DFT results

metallic silver, +3% strain along the [110] axis, no transverse cell relaxation by PBEsol → average nearest-neighbour interatomic distance 2.865 Å, minimum first-shell distance around Ag 2.865 Å, distance from Ag to its farthest first-shell neighbor 2.950 Å
Zr2Al3C4 in #194, shear strain of +1.5% between the [0001] and [11-20] directions by r2SCAN → average nearest-neighbour interatomic distance 2.103 Å, minimum first-shell distance around Al 1.933 Å, distance from Al to its farthest first-shell neighbor 2.056 Å
PtGa2 in #225, lattice fixed to that of PtSn2 by PBEsol → average nearest-neighbour interatomic distance 2.796 Å, average nearest-neighbor distance at the 4-coordinate Ga site 2.796 Å
TiV2NbO8 in #12, +2.4% biaxial strain in (010), no Poisson relaxation by PBE → average nearest-neighbour interatomic distance 1.974 Å, minimum first-shell distance around O 1.965 Å, distance from O to its farthest first-shell neighbor 2.083 Å
TiSi2-type titanium digermanide, shear strain of +4.5% between the [001] and [010] directions by PBEsol → average nearest-neighbour interatomic distance 2.602 Å, minimum first-shell distance around Ti 2.602 Å, distance from Ti to its farthest first-shell neighbor 2.889 Å
ZrSn3Se8 in #164, +3% strain along the [1-100] axis, no transverse cell relaxation by PBE+D3(BJ) → average nearest-neighbour interatomic distance 2.721 Å, minimum first-shell distance around Se 2.713 Å, distance from Se to its farthest first-shell neighbor 2.778 Å
V2NbTa2C5 in #71, +2.4% strain along the [010] axis, no transverse cell relaxation by PBE → average nearest-neighbour interatomic distance 2.170 Å, minimum first-shell distance around V 2.149 Å, distance from V to its farthest first-shell neighbor 2.245 Å
RuNi3Si4 in Pm, +1% biaxial strain in the (001) plane, other dimensions held by PBE → average nearest-neighbour interatomic distance 2.337 Å, minimum first-shell distance around Si 2.315 Å, distance from Si to its farthest first-shell neighbor 2.666 Å
InAl4N5 in #166, -2.25% biaxial strain in (0001), no Poisson relaxation by PBEsol → average nearest-neighbour interatomic distance 2.035 Å, minimum first-shell distance around In 2.229 Å, distance from In to its farthest first-shell neighbor 2.229 Å
ZrTi7N8 in #10, +3.6% strain along the [001] axis, no transverse cell relaxation by PBEsol → average nearest-neighbour interatomic distance 2.118 Å, minimum first-shell distance around N 2.084 Å, distance from N to its farthest first-shell neighbor 2.236 Å
SnSi5 in #12, +3% biaxial strain in (100), no Poisson relaxation by LDA → average nearest-neighbour interatomic distance 2.407 Å, minimum first-shell distance around Si 2.323 Å, distance from Si to its farthest first-shell neighbor 2.611 Å
RbYS2 in R-3m, +2% biaxial strain in the (11-20) plane, other dimensions held by PBE → average nearest-neighbour interatomic distance 2.943 Å, minimum first-shell distance around S 2.791 Å, distance from S to its farthest first-shell neighbor 2.816 Å
SrPbPI in #25, lattice fixed to that of BaPbPI by PBE → average nearest-neighbour interatomic distance 2.938 Å, average nearest-neighbor distance at the 4-coordinate Sr site 3.113 Å
CaHfH6 in #12, lattice fixed to that of SrHfH6 by LDA → average nearest-neighbour interatomic distance 2.026 Å, average nearest-neighbor distance at the 8-coordinate Ca site 2.295 Å
Al2SeS, sheet, +6% biaxial strain in its plane by PBEsol → average nearest-neighbour interatomic distance 2.408 Å, thickness excluding van der Waals radii 4.794 Å, minimum first-shell distance around Se 2.496 Å, distance from Se to its farthest first-shell neighbor 2.514 Å
Sc2Ge2Te5 in #164, +2% biaxial strain in (0001), no Poisson relaxation by rev-vdW-DF2 → average nearest-neighbour interatomic distance 2.941 Å, minimum first-shell distance around Ge 2.992 Å, distance from Ge to its farthest first-shell neighbor 3.024 Å
octalithium plumbate in #148, shear strain of +4.5% between the [1-100] and [0001] directions by PBEsol → average nearest-neighbour interatomic distance 1.927 Å, minimum first-shell distance around Li 1.859 Å, distance from Li to its farthest first-shell neighbor 2.138 Å
Ti3Cu2Al2 in #107, -4.5% biaxial strain in (001), no Poisson relaxation by r2SCAN → average nearest-neighbour interatomic distance 2.556 Å, minimum first-shell distance around Ti 2.640 Å, distance from Ti to its farthest first-shell neighbor 2.809 Å
CrTiCN in #8, shear strain of +2.4% between the [001] and [010] directions by PBEsol → average nearest-neighbour interatomic distance 2.047 Å, minimum first-shell distance around Ti 2.078 Å, distance from Ti to its farthest first-shell neighbor 2.119 Å
InAl2P2Sb in P3m1, on the lattice of InAl2P2As by PBEsol → average nearest-neighbour interatomic distance 2.373 Å, average nearest-neighbor distance at the 4-coordinate Sb site 2.578 Å
Sr4As2O in #139, +3% strain along the [110] axis, no transverse cell relaxation by PBEsol → average nearest-neighbour interatomic distance 2.736 Å, minimum first-shell distance around Sr 2.445 Å, distance from Sr to its farthest first-shell neighbor 3.105 Å
ZrHfO4 in #119, lattice fixed to that of ZrTiO4 by PBEsol → average nearest-neighbour interatomic distance 1.996 Å, average nearest-neighbor distance at the 6-coordinate Hf site 2.016 Å
Pb4As in #139 by PBE (remark: doubtful) → average nearest-neighbour interatomic distance 3.260 Å
Cd2HfSnO6 in #83, lattice fixed to that of Pb2HfSnO6 by PBEsol → average nearest-neighbour interatomic distance 2.175 Å, average nearest-neighbor distance at the 8-coordinate Cd site 2.681 Å
Pb2Se2VO8Cl in P21, +0.75% shear strain between [010] and [100] by r2SCAN → average nearest-neighbour interatomic distance 1.905 Å, minimum first-shell distance around O 1.636 Å, distance from O to its farthest first-shell neighbor 1.974 Å
SnGeSe2 in #166, shear strain of +3.6% between the [11-20] and [1-100] directions by PBE → average nearest-neighbour interatomic distance 2.863 Å, minimum first-shell distance around Sn 2.970 Å, distance from Sn to its farthest first-shell neighbor 3.027 Å
HfSi2O6 in #21, lattice fixed to that of TiSi2O6 by PBEsol → average nearest-neighbour interatomic distance 1.634 Å, average nearest-neighbor distance at the 4-coordinate Hf site 1.905 Å
cubic caesium lead bromide in #221, shear strain of +1.8% between the [001] and [110] directions by PBEsol → average nearest-neighbour interatomic distance 3.177 Å, minimum first-shell distance around Cs 4.130 Å, distance from Cs to its farthest first-shell neighbor 4.183 Å
zinc tin trioxide in #161, -3.6% biaxial strain in (0001), no Poisson relaxation by PBE → average nearest-neighbour interatomic distance 1.984 Å, minimum first-shell distance around O 1.974 Å, distance from O to its farthest first-shell neighbor 2.263 Å
SnSiO4 in #65, lattice fixed to that of SnGeO4 by PBEsol → average nearest-neighbour interatomic distance 1.895 Å, average nearest-neighbor distance at the 6-coordinate Si site 1.883 Å
MgLi in #166, lattice fixed to that of MgAg by PBEsol → average nearest-neighbour interatomic distance 2.883 Å, average nearest-neighbor distance at the 12-coordinate Li site 2.947 Å
Ga3As2Sb in #10, lattice fixed to that of In3As2Sb by r2SCAN → average nearest-neighbour interatomic distance 2.621 Å, average nearest-neighbor distance at the 6-coordinate Ga site 2.944 Å